DFT results

| formula | symmetry | theory | result |
|---|---|---|---|
| MgCu3ZnSi (magnesium copper zinc silicide) | R3m | the RPA on the bulk modulus (on r2SCAN's orbitals) | RPA bulk modulus 111 GPa |
| Ru3Se5F2 | P21 | r2SCAN+rVV10 | heat of formation -0.85 eV per atom |